First-principles data

Formula; Space group; Case; Method; Remark; Binding energy (positive if they attract) [eV]
Cu; Fm-3m; Cl_Cu–S_Cu defect pair, 108-site supercell, 3.03 Å apart, on lattice sites 2.53 Å apart, sharing no host neighbours; DFT (r2SCAN); "this method missed its lab check on indium's pairs in Cu and Ag; the interaction reaches far, so further shells and periodic images may matter"; 0.494